Calculated properties

With r²SCAN, we obtain for the H-Se pair (Hᵢ–Se(Si)) in diamond cubic Si (charge 0, C3v symmetry) a H–Si bond length at the defect (64-site supercell, single k-point) of 1.518 Å and a net μ_spin of 1 μB.